Calculated properties

compound & system & method & remark & segregation energy from the same sort of site in bulk RuAl (negative if bound) (most stable site) [eV] \\
\hline
Σ3 (111) symmetric tilt grain boundary about the [1$\bar{1}$0] axis in CsCl-type RuAl, with Si substituting for Ru & solute concentration per unit boundary area: 1.62 nm⁻² & RPBE & not checked against measurements & -1.32 \\